DFT results

Within DFT-r2SCAN, the recoil ejection of Mg from the surface of hydroxylated MgO(111), with 13.1 bridging OH per nm² (primary knock-on atom Mg, 2.02 Å deeper than the outermost atom, 6 Mg–O bonds to the slab, directed along the normal toward vacuum, 0.91 nm² cell, 0 K) is found to have a ⟨d(Mg-O)⟩ to the surface before the kick of 2.06 Å, a Bader effective charge of the struck magnesium atom before momentum transfer of 1.67 e and a mean Bader charge on the bonded O neighbors before the kick of -1.56 e.